MgNi2Al(110) slab [P4/mmm], t_film = 8.1 Å by PBEsol → density of states within about 0.2 eV of the Fermi energy 0.595 states/eV per atom